DFT results

pre-reaction complex for the gas-phase abstraction reaction Pt(CH₃)₂(CO)₂ + Cl → Pt(CH₂)(CH₃)(CO)₂ + HCl, doublet
functional: PW6B95-D3(BJ)//ωB97X-D3(BJ)
remark: not checked against measurements
enthalpy change from the free reactants at 298 K: -101.5 kJ/mol

reactant complex of the gas-phase addition MoO2Br2 + SiH3N(CH3)2 → MoO(N(CH3)2)(SiH3O)Br2, singlet
functional: PBE0-D3(BJ)//ωB97X-D3(BJ)
remark: not checked against measurements
enthalpy change from the free reactants at 298 K: -53.2 kJ/mol